Computed values

RbReO₄ (I4₁/a, #88) by DFT-HSE06 -> calculated smallest direct gap 6.000 eV
TaWV₂S₈ (P6̄m2, #187), Cl-on-S substitution (site 4 of 4), 1 in 24 by rVV10 -> lattice constant a 3.256 Å, lattice constant c 24.21 Å, mean distance from the doped site to its 3 nearest neighbours 2.546 Å, change in volume per atom -0.892 %
Zn₂Cd₃HgS₄Se₂ (P1, #1) by DFT-r2SCAN -> energy of formation -0.72 eV per atom
SrMgPd2 (R-3m), (11-20) surface, 13.5 Å film by DFT (LDA) (remark: doubtful: it includes the strain energy of another functional's geometry) -> surface energy 1.15 J/m²
YNi₁₁Si (C2/m, #12), neutral missing Ni atom (next to 8 Ni and 2 Si), 26-atom cell by DFT-r2SCAN -> density of states within about 0.4 eV of the Fermi level 0.968 states/eV per atom, spin polarisation near the Fermi level -54.97 %, net spin moment of the cell 10.13 μB, largest spin moment on one atom 0.683 μB
HfSe₃ (P2₁/m, #11), Mg-on-Se substitution (site 3 of 3), 1 in 24 by DFT (LDA) (remark: doubtful: it includes the strain energy of another functional's geometry) -> substitution energy 1.17 eV
NbMoAs₄ (P2/m, #10) by DFT-r2SCAN -> energy of formation -0.44 eV per atom
Ti2Ni3Cu3 (R32), (10-10) surface, 7.8 Å film by SOGGA -> work function 4.37 eV
ScNiSn (F4̄3m, #216) by DFT-r2SCAN -> density of states within about 0.4 eV of the Fermi level 0.894 states/eV per atom
LaAg2Al2 (P4/nmm), (100) surface, 6.6 Å film by DFT-r2SCAN -> surface energy 1.21 J/m²
InSbSe3, neutral Se vacancy (next to 3 In and 3 Sb) in a sheet, 20-atom cell, from the pure elements by mBEEF (remark: doubtful: it includes the strain energy of another functional's geometry) -> defect formation energy 1.56 eV
SrAu2SiSe4 (I222), (100) surface, 16.4 Å film by PET-OMAD-S (machine-learned potential) -> surface energy 0.49 J/m²
BaPb7Si4O16 (Pm) by DFT-PBEsol -> energy of formation -2.06 eV per atom
Ba₂AuAg₃Sn₄ (C222, #21) by DFT-PBEsol -> density of states within about 0.4 eV of the Fermi level 0.461 states/eV per atom
Rb₂AgAuH₆ (1 0 0) surface (I4/mmm, #139), 11.7 Å film by DFT (LDA) (remark: doubtful: it includes the strain energy of another functional's geometry) -> surface energy 0.34 J/m²
Y2CoZn (Fm-3m), (110) surface, 12.0 Å film by DFT-HSE06 (remark: doubtful: it includes the strain energy of another functional's geometry) -> surface energy 1.21 J/m²